Simulation summary

Q: What does r2SCAN meta-GGA give for a (011)-oriented intermetallic BaAuSn surface (space group Imm2)?
A: The surface formation energy is 0.48 J/m².

Q: What does r2SCAN meta-GGA give for the (010) surface of SrRuIr2B2 (space group Cmmm) (another cut)?
A: The surface formation energy is 2.22 J/m².

Task: estimate the r2SCAN meta-GGA result for a (0001)-oriented LiBC surface (space group P6<sub>3</sub>/mmc) (different surface termination) (remark: may be polar).
Answer: surface formation energy 2.09 J/m²

Task: estimate the r²SCAN+rVV10 result for a (010) slab of rubidium thallium fluoride (RbTl<sub>2</sub>F<sub>3</sub>) (space group C2/c).
Answer: surface formation energy 0.14 J/m²

Task: estimate the r2SCAN meta-GGA result for a (0001)-oriented NaLa<sub>2</sub>H<sub>2</sub>S<sub>2</sub> surface (space group R-3m).
Answer: surface formation energy 0.49 J/m²

Q: What does r2SCAN meta-GGA give for a (0001)-oriented Hf<sub>2</sub>PS<sub>2</sub> surface (space group R-3m)?
A: The surface formation energy is 0.04 J/m².

Q: What does r²SCAN+D4 give for a (001)-oriented HfNBr surface (space group Pmmn)?
A: The surface formation energy is 0.08 J/m².

Task: estimate the r2SCAN meta-GGA result for a (10-11)-oriented intermetallic LiY<sub>2</sub>Rh<sub>3</sub> surface (space group R-3m).
Answer: surface formation energy 1.54 J/m²

Task: estimate the optB86b-vdW result for a (100)-oriented Cu<sub>2</sub>GeI<sub>4</sub> surface (space group P2/m).
Answer: surface formation energy 0.23 J/m²

Task: estimate the r²SCAN+rVV10 result for a (001) slab of potassium iridium phosphide (KIrP) (space group P4/nmm).
Answer: surface formation energy 0.21 J/m²

Q: What does r2SCAN meta-GGA give for a (001)-oriented YTaON<sub>2</sub> surface (space group Cc)?
A: The surface formation energy is 1.71 J/m².

Q: What does r2SCAN meta-GGA give for a (210)-oriented intermetallic BaRhIn<sub>3</sub> surface (space group Pm-3m)?
A: The surface formation energy is 0.83 J/m².

Task: estimate the r2SCAN meta-GGA result for a (010)-oriented SmAlO<sub>3</sub> perovskite surface.
Answer: surface formation energy 1.74 J/m²

Q: What does r2SCAN meta-GGA give for a (100)-oriented C15 Au<sub>2</sub>Pb surface?
A: The surface formation energy is 0.74 J/m².

Task: estimate the r²SCAN+rVV10 result for a (100) slab of barium silicide (Ba<sub>2</sub>Si) (space group Pnma).
Answer: surface formation energy 0.62 J/m²

Task: estimate the r2SCAN meta-GGA result for the (001) surface of Zr2Si2AsTe (space group I4/mmm).
Answer: surface formation energy 0.07 J/m²

Task: estimate the r2SCAN meta-GGA result for the (101) surface of CaNi2Si2 (space group I4/mmm) (no spin).
Answer: surface formation energy 1.50 J/m²

Task: estimate the r²SCAN+rVV10 result for the (0001) surface of SrZrTeO6 (space group P312).
Answer: surface formation energy 0.91 J/m²

Q: What does r2SCAN meta-GGA give for a (001)-oriented intermetallic SrLu<sub>11</sub>Ir<sub>12</sub> surface (space group P4/mmm)?
A: The surface formation energy is 0.93 J/m².

Q: What does DFT (PBE) give for the (0001) surface of CsY3Te4 (space group R-3m)?
A: The surface formation energy is 0.27 J/m².

Q: What does r2SCAN meta-GGA give for a (10-11)-oriented intermetallic BaAu<sub>2</sub> surface (space group P6/mmm)?
A: The surface formation energy is 0.52 J/m².

Q: What does r2SCAN meta-GGA give for a (01-12) slab of tungsten chromium boride (WCrB<sub>6</sub>) (space group R3m)?
A: The surface formation energy is 2.78 J/m².

Task: estimate the r²SCAN+rVV10 result for a (001) slab of barium ruthenium antimonide (BaRu<sub>2</sub>Sb<sub>2</sub>) (space group I4/mmm) (different surface termination).
Answer: surface formation energy 0.90 J/m²

Task: estimate the r²SCAN+rVV10 result for a (10-12)-oriented intermetallic LaPdBi surface (space group P6<sub>3</sub>/mmc).
Answer: surface formation energy 0.92 J/m²